Calculated properties

Within r2SCAN+rVV10, the reaction O-H* + MoO2Cl2 → O-MoO2Cl* + HCl at a full inhibitor layer of pivalic acid (bound by tBuCOOH + OH* → C5H9O2* + H2O; 2.8 per nm²) on amorphous SiO2 with 4.1 OH per nm² (1.45 nm² cell) (remark: one patch of a glass that a learned potential made; the slab has a lower form) is found to have a reacting H-Cl distance at the transition state of 1.46 Å, a reacting Mo-O distance at the transition state of 2.06 Å, a reacting O-H distance at the transition state of 1.33 Å and a reacting Mo-Cl distance at the transition state of 2.74 Å.
Within r2SCAN+rVV10, the reaction O-H* + MoO2Cl2 → O-MoO2Cl* + HCl at a full inhibitor layer of 1-octanethiol (bound by OctSH + OH* → C8H17S* + H2O; 4.5 per nm²) on amorphous Al2O3 with 7.2 OH per nm² (1.11 nm² cell) (remark: an unconfirmed saddle; one patch of a glass that a learned potential made; the slab has a lower form) is found to have a reacting H-Cl distance at the transition state of 1.37 Å, a reacting Mo-O distance at the transition state of 2.37 Å, a reacting O-H distance at the transition state of 1.66 Å and a reacting Mo-Cl distance at the transition state of 2.77 Å.